Calculated properties

compound	symmetry	system	theory	theoretical Eg^dir [eV]	total energy per atom referenced to zero strain [meV/atom]	average of the two in-plane principal stresses (tension taken as positive) [GPa]
In2Al4P5Sb	P3m1	+1.5% biaxial strain in the (10-10) plane	hybrid DFT (HSE06)	1.064	4.916	2.209